Na2Pb2S3 (C2/m) by PET-OMAD-S (machine-learned potential) -> incompressibility 23 GPa
Al6 As1 N5 (P31m) by DFT-PBEsol -> incompressibility 166 GPa
Rb2MnCl4Br2 (I4/mmm) by PET-OMat-S (machine-learned potential) -> incompressibility 11 GPa
MgGa2GeN4 (I-42m) by PET-OMAD-S (machine-learned potential) -> incompressibility 166 GPa
Ag1 Cd1 Ti4 (P4/mmm) by DFT-PBEsol -> incompressibility 111 GPa
Al1 Ga1 Po1 S4 (I$\bar{4}$) by DFT-PBEsol -> incompressibility 21 GPa
Ag2 Sc1 Zn1 (Fm$\bar{3}$m) by PET-OMAD-S (machine-learned potential) -> incompressibility 96 GPa
Cu2 Ga1 O4 Sc1 (P$\bar{3}$m1) by DFT-PBEsol -> incompressibility 155 GPa
Ga1 O1 P1 Sr1 (P3m1) by DFT-PBEsol -> incompressibility 74 GPa
Ba1 O18 Si8 Sr1 (P312) by SevenNet-0 (machine-learned potential) -> incompressibility 127 GPa
Ag2 Al1 La2 (Immm) by DFT-r2SCAN -> incompressibility 63 GPa
Al1 Au1 Te4 Zn2 (I$\bar{4}$2m) by HISS -> incompressibility 55 GPa